DFT results

* rock-salt LaAs, neutral O_{i}, calculated in a cell of 32 atoms: vdW-DF density of states within about 0.4 eV of the Fermi level 0.114 states/eV per atom
* TiFeB2 (titanium iron boride) (Pmn21), neutral V_{B} (9-fold site), calculated in a cell of 32 atoms: r2SCAN (remark: not the ground state) density of states within about 0.4 eV of the Fermi level 0.407 states/eV per atom, spin polarisation near the Fermi level 2.01 %, net spin moment of the cell 14.43 μB, largest spin moment on one atom 2.150 μB
* NiPtAl14 intermetallic (Cmmm): PBE+rVV10L density of states within about 0.4 eV of the Fermi level 0.355 states/eV per atom
* Nb5C2N3 (P-6m2), Cl_{C}, 1 out of 8: r2SCAN density of states within about 0.4 eV of the Fermi level 0.328 states/eV per atom
* TaTiCN (P4/mmm), Hf_{Ti}, 1 out of 8: WC density of states within about 0.4 eV of the Fermi level 0.352 states/eV per atom
* Si3C (R-3m), S_{C}, 1 out of 8: r2SCAN density of states within about 0.4 eV of the Fermi level 0.094 states/eV per atom
* Si5C3Ge2 (I-4m2): PW91 density of states within about 0.4 eV of the Fermi level 0.211 states/eV per atom
* LaRhSi3 (lanthanum rhodium silicide) (I4mm): PBEsol (remark: doubtful: the average over energy may be far from the value at the Fermi level itself, and can even change the other way) density of states within about 0.4 eV of the Fermi level 0.335 states/eV per atom
* Hg2AsI (R3m): PBE density of states within about 0.4 eV of the Fermi level 0.104 states/eV per atom
* Nb4CN2 (I-4m2), P_{N} (site 2 of 2), 1 out of 10: r2SCAN density of states within about 0.4 eV of the Fermi level 0.451 states/eV per atom
* In6Al2N7As (Cm), Ge_{In} (site 5 of 6), 1 out of 12: LDA density of states within about 0.4 eV of the Fermi level 0.113 states/eV per atom
* AgAu intermetallic (R-3m): PBEsol density of states within about 0.4 eV of the Fermi level 0.285 states/eV per atom
* TaMoSe4 (P-6m2), Bi substituting for Se (next to 3 Mo), 1 in 16: LDA (remark: doubtful) density of states within about 0.4 eV of the Fermi level 0.525 states/eV per atom
* GaAl5As2P4 (Cm), Se_{P} (site 2 of 4), 1 out of 12: revPBE density of states within about 0.4 eV of the Fermi level 0.190 states/eV per atom
* Zr2TiNb3 intermetallic (P-6m2): LDA (VWN) density of states within about 0.4 eV of the Fermi level 1.374 states/eV per atom
* hcp Cs, Ba_{Cs}, 1 out of 36: PBE density of states within about 0.4 eV of the Fermi level 1.266 states/eV per atom
* WMo7N8 (P2/m): r2SCAN density of states within about 0.4 eV of the Fermi level 0.371 states/eV per atom
* Ta2O3Se (P3m1): optB86b-vdW density of states within about 0.4 eV of the Fermi level 0.695 states/eV per atom
* MoReS2Te2 (Imm2), Sb_{Re}, 1 out of 4: PBEsol density of states within about 0.4 eV of the Fermi level 0.427 states/eV per atom
* NbWS3Te (P3m1): PBE (remark: doubtful) density of states within about 0.4 eV of the Fermi level 0.486 states/eV per atom
* GaFe3O6 (gallium iron oxide) (R3): SCAN density of states within about 0.4 eV of the Fermi level 0.447 states/eV per atom, spin polarisation near the Fermi level -28.30 %, largest spin moment on one atom 4.019 μB
* MnPdNi6 intermetallic (P4/mmm): SCAN density of states within about 0.4 eV of the Fermi level 0.883 states/eV per atom, spin polarisation near the Fermi level -57.53 %, largest spin moment on one atom 3.592 μB
* YScNb2Se12 (yttrium scandium niobium selenide), nanosheet: MS2 density of states within about 0.4 eV of the Fermi level 0.274 states/eV per atom
* dhcp Al, neutral Al_{i}, calculated in a cell of 48 atoms: AM05 (remark: doubtful) density of states within about 0.4 eV of the Fermi level 0.426 states/eV per atom
* KCu4S3 (potassium copper sulfide) (P4/mmm): WC density of states within about 0.4 eV of the Fermi level 0.482 states/eV per atom
* L21 MnFe2Al, Mo_{Fe}, 1 out of 16: r2SCAN (remark: not the ground state; doubtful) density of states within about 0.4 eV of the Fermi level 0.931 states/eV per atom, spin polarisation near the Fermi level -43.52 %, net spin moment of the cell 56.94 μB, largest spin moment on one atom 2.792 μB
* Fe3CoPdNi intermetallic (Amm2), Pt_{Pd}, doped with 25% platinum: r2SCAN (remark: doubtful: it relaxed to a cell whose proportions differ from the given one's by over 8%) density of states within about 0.4 eV of the Fermi level 0.736 states/eV per atom, spin polarisation near the Fermi level -68.40 %, net spin moment of the cell 47.68 μB, largest spin moment on one atom 3.169 μB
* LaCrGe3 (lanthanum chromium germanide) (P63/mmc), W_{Cr}, doped with 25% tungsten: LDA density of states within about 0.4 eV of the Fermi level 0.483 states/eV per atom, spin polarisation near the Fermi level 6.31 %, net spin moment of the cell 4.053 μB, largest spin moment on one atom 1.363 μB
* PdNiGe2 (palladium nickel germanide) (Pmn21): PBE+rVV10L density of states within about 0.4 eV of the Fermi level 0.337 states/eV per atom
* Na2NBr (P-6m2), O substituting for N, 1 in 8: LDA density of states within about 0.4 eV of the Fermi level 0.315 states/eV per atom
* Ta3Pb3SeS5 (P31m): PBE (remark: doubtful) density of states within about 0.4 eV of the Fermi level 0.322 states/eV per atom
* siderite (FeCO3), B_{C}, doped with 25% boron: r2SCAN density of states within about 0.4 eV of the Fermi level 0.499 states/eV per atom, spin polarisation near the Fermi level -100 %, net spin moment of the cell 17 μB, largest spin moment on one atom 3.917 μB